1. (100) In2Se5 surface (I4/m, #87), film 7.3 angstroms in thickness: PET-MAD-S 1.6 (machine-learned potential) surface energy 0.18 J/m²
2. CaMnFeSi2 (I-4m2, #119): r2SCAN+rVV10 formation energy -0.42 eV per atom